First-principles data

| Crystal | System | Functional | Remark | Energy barrier for permeation from the gas phase to the highest saddle point on the most favourable path through the glass [eV] | Migration energy Em (deepest site to the peak of the lowest-barrier path across the glass) [eV] |
|---|---|---|---|---|---|
| non-crystalline TiO2 | one triplet O2 molecule, at one cell's bottleneck, centred 1.75 Å from the nearest atom of the undisturbed glass, closest contact O to O 2.00 Å | PBE0-D3(BJ) on r²SCAN+rVV10 geometries | not checked against measurements; a learned potential made the glass; bonds of the glass change; the search can miss sites where the gas takes an electron or reacts; what the saddle joins is unconfirmed; the gas is partly an ion, which semilocal DFT favours; some of the gas's spin passes to the glass; a lower path may be missing; the top is approximate, as no saddle converged | 3.92 | 2.66 |